Computed values

According to LAK on r2SCAN geometries, an O atom (bonded to 1 In, 1 Ga and 1 Zn; 2.65 Å from the defect) at an O vacancy (charge +2; the missing O was bonded to 1 In and 2 Ga; nearest metals Ga at 2.1 Å, In at 2.1 Å, Ga at 2.6 Å, Ga at 3.0 Å and In at 3.5 Å) in amorphous multicomponent oxide with In, Ga and Zn cations in a mole ratio of 1:4:1 (remark: such values missed their lab check; a learned potential made the glass) has an oxygen-17 quadrupolar coupling C_Q of 5.35 MHz.
According to HSE06 on r2SCAN geometries, an O atom (bonded to 4 In; 3.86 Å from the defect) at interstitial H (charge -1; as H on metal; nearest metals In at 1.8 Å, Ga at 1.9 Å, Ga at 2.3 Å, In at 2.6 Å and Ga at 3.7 Å) in amorphous In-Ga-Zn oxide (In:Ga:Zn = 3:2:1) (remark: such values missed their lab check; a learned potential made the glass; usually not the lowest form at this charge; includes a lasting rearrangement of the glass) has an oxygen-17 quadrupolar coupling C_Q of 3.18 MHz.